Calculated properties

r2SCAN+rVV10 predicts that a Pca2_1 Hf$_{0.5}$Zr$_{0.5}$O$_2$ (011) slab in vacuum (8 cation layers) (P ∥ c, alt. Hf/Zr planes, O swapped for 2 F on both sides, 3× per side per 37 Å²) (remark: not checked against measurements; the k-mesh can miss a band edge) has an E$_{vac}$ − E$_{CBM}$(bulk) at the negative polar face of 4.86 eV.
r2SCAN+rVV10 predicts that a Pca2_1 ZrO$_2$ (011) slab in vacuum (12 cation layers) (polar axis: c, cell area: 38 Å², adsorbed H$_2$O: 3 per face, H⁺ moved from positive to negative face: 1) (remark: not checked against measurements; some molecules are loosely bound and turn easily; sensitive to the arrangement of H; the k-mesh can miss a band edge) has an E$_{vac}$ − E$_{CBM}$(bulk) at the positive polar face of 1.68 eV and an E$_{vac}$ − E$_{CBM}$(bulk) at the negative polar face of 2.25 eV.
one-shot HSE06 on r2SCAN+rVV10 orbitals and geometries predicts that a free-standing (100) film of 8 cation layers cut from anatase (I41/amd) TiO2 (2×1 cell, with 3 × (O added as a peroxide) on each face per 72 Å² cell) (remark: not checked against measurements; one-shot gaps come out too wide in this compound; the k-mesh can miss a band edge) has an E$_{ea}$ averaged over the two sides of 4.00 eV and a calculated E$_{gap}$ (counting any surface states) of 3.52 eV.
one-shot HSE06 on r2SCAN+rVV10 orbitals and geometries predicts that a free-standing (001) film of 4 cation layers cut from polar orthorhombic (Pca21) HfO2 (polar axis c, 1×2 cell, with 1 × (O²⁻ added on the positive face and O²⁻ taken off on the negative face) per 52 Å² cell) (remark: not checked against measurements; it may have no barrier to the lower form; only metastable; the k-mesh can miss a band edge) has an E$_{vac}$ − E$_{CBM}$(bulk) at the positive polar face of 1.77 eV and an E$_{vac}$ − E$_{CBM}$(bulk) at the negative polar face of 2.66 eV.